First-principles data

r2SCAN with HSE06's shift predicts that IZO glass (Zn:In = 69:31) (remark: a learned potential made the glass) has a n (λ = 633 nm) of 2.168.
r²SCAN predicts that Ge–Sb–Se–S glass (10 at.% Ge, 28 at.% Sb, 57 at.% Se and 5 at.% S) (remark: a learned potential made the glass) has a zero-frequency dielectric constant of 18.0.
r2SCAN+rVV10 predicts that B–C–N glass (5 at.% B, 90 at.% C and 5 at.% N, 2.846 g/cc) (remark: a learned potential made the glass) has a Young's modulus (Y) of 538 GPa, a mean coordination number of 3.55, a mean bond distance of 1.519 angstrom, an energy of formation of 0.562 eV atom⁻¹ and a pressure P of 2.9 GPa.
r2SCAN+rVV10 predicts that Si0.444N0.556:H glass (10 at.% H, 2.869 g/cc) (remark: a learned potential made the glass) has a Young's modulus (Y) of 241 GPa, a mean bond distance of 1.771 angstrom, an energy of formation of -0.949 eV atom⁻¹ and a pressure P of -3.1 GPa.
r2SCAN with HSE06's shift predicts that Ge–Sb–Te glass (35 at.% Ge, 15 at.% Sb and 50 at.% Te) (remark: a learned potential made the glass) has a n (λ = 1550 nm) of 5.023.
r2SCAN+D3 gives amorphous Si15S85 (remark: a learned potential made the glass) a ΔEf of -0.243 eV atom⁻¹.
r2SCAN with HSE06's shift predicts that titanium lanthanum hafnium oxide glass (La/(Ti+La+Hf) = 0.3, Hf/(Ti+La+Hf) = 0.2) (remark: a learned potential made the glass) has a calculated Tauc band gap of 4.38 eV and a n (λ = 633 nm) of 2.214.
r2SCAN+rVV10 predicts that Ge–Si–Te–Se glass (12 at.% Ge, 15 at.% Si, 38 at.% Te and 35 at.% Se) (remark: a learned potential made the glass) has a density of 4.420 g/cm3, a Young's modulus (Y) of 14.3 GPa, a mean coordination number of 2.57, a mean bond distance of 2.479 angstrom and an energy of formation of -0.151 eV atom⁻¹.
r2SCAN+rVV10 predicts that AsSbS glass (atomic ratio As:Sb:S = 20:50:30) (remark: a learned potential made the glass) has a density of 5.057 g/cm3, a Young's modulus (Y) of 28.6 GPa, a mean coordination number of 2.80, a mean bond distance of 2.645 angstrom and an energy of formation of -0.0166 eV atom⁻¹.
r2SCAN with HSE06's shift predicts that Ag–Ge–Te–S glass (10 at.% Ag, 23 at.% Ge, 37 at.% Te and 30 at.% S) (remark: a learned potential made the glass) has a n (λ = 1550 nm) of 3.691.
r2SCAN with HSE06's shift gives amorphous Si74B15La11 oxynitride with 60% N (remark: a learned potential made the glass) a n (λ = 633 nm) of 1.891.
a learned potential gives silicon aluminum strontium oxide glass (Al/(Si+Al+Sr) = 0.29, Sr/(Si+Al+Sr) = 0.12) a density of 2.629 g/cm3, an atomic density of 69.10 atoms/nm³ and a cation coordination number (average) of 4.401.
r2SCAN with HSE06's shift predicts that Ge–Te–Se glass (31 at.% Ge, 57 at.% Te and 12 at.% Se) (remark: a learned potential made the glass; this method failed a lab check: Tauc gap, between like materials) has a calculated Tauc band gap of 0.693 eV.
r²SCAN predicts that amorphous Ga70Si30 oxide (remark: a learned potential made the glass) has a zero-frequency dielectric constant of 8.38.
r²SCAN predicts that amorphous Fe57Co16P16Nb11 (remark: a learned potential made the glass) has a density of 7.569 g/cm3, a mean coordination number of 12.4, a mean bond distance of 2.611 angstrom and an energy of formation of -0.113 eV atom⁻¹.
r2SCAN with HSE06's shift predicts that In–As–Te glass (11 at.% In, 50 at.% As and 39 at.% Te) (remark: a learned potential made the glass; this method failed a lab check: Tauc gap, between like materials) has a calculated Tauc band gap of 0.720 eV.
r2SCAN with HSE06's shift predicts that amorphous Zn71Ge15W14 oxide (remark: a learned potential made the glass) has a calculated Tauc band gap of 3.47 eV and a n (λ = 633 nm) of 1.969.
r²SCAN gives silicon potassium phosphorus oxide glass (K/(Si+K+P) = 0.3, P/(Si+K+P) = 0.14) (remark: a learned potential made the glass) a zero-frequency dielectric constant of 5.02.
r2SCAN+rVV10 gives Si–Se–S glass (15 at.% Si, 62 at.% Se and 23 at.% S) (remark: a learned potential made the glass) a density of 3.356 g/cm3, a Young's modulus (Y) of 10.2 GPa, a mean coordination number of 2.30, a mean bond distance of 2.264 angstrom and an energy of formation of -0.176 eV atom⁻¹.
r2SCAN with HSE06's shift gives amorphous Si89Zr11 oxynitride with 20% N (remark: a learned potential made the glass) a calculated Tauc band gap of 4.53 eV and a n (λ = 633 nm) of 1.682.
r2SCAN+rVV10 predicts that SiAlYON glass (30.2 at.% Si, 5 at.% Al, 3.1 at.% Y, 40.1 at.% O and 21.6 at.% N) (remark: a learned potential made the glass) has a density of 2.857 g/cm3, a Young's modulus (Y) of 115 GPa, an avg. CN of cations of 4.19, a mean bond distance of 1.780 angstrom and an energy of formation of -2.31 eV atom⁻¹.
r2SCAN with HSE06's shift predicts that Ge–Te–Se glass (19 at.% Ge, 36 at.% Te and 45 at.% Se) (remark: a learned potential made the glass) has a n (λ = 1550 nm) of 3.140.
r2SCAN with HSE06's shift gives Ge–Si–Te–Se glass (29 at.% Ge, 20 at.% Si, 27 at.% Te and 24 at.% Se) (remark: a learned potential made the glass) a n (λ = 1550 nm) of 3.407.
r²SCAN predicts that B0.538N0.462:H glass (35 at.% H, 1.638 g/cc) (remark: a learned potential made the glass) has a zero-frequency dielectric constant of 4.97.